{"formula": "Sc4RhPd3", "sg": "#123", "case": "point defect Ni(Pd) (next to 6 Pd and 8 Sc), 1 in 12", "xc": "DFT-r2SCAN", "lattice parameter a [Å]": 3.234, "cell parameter along the c axis [Å]": 13.31, "average distance from the impurity site to the 14 nearest atoms [Å]": 2.998, "relative change in mean atomic volume [%]": -0.743}
{"formula": "MgBi2O6", "sg": "#136", "case": "point defect Cr(Mg), 1 in 4", "xc": "AM05", "remark": "doubtful: the moment doesn't fit the electron count, so bands are partly filled on this k-mesh", "cell spin magnetic moment [μB]": 2.973, "largest single-site spin moment (m_max) [μB]": 2.522}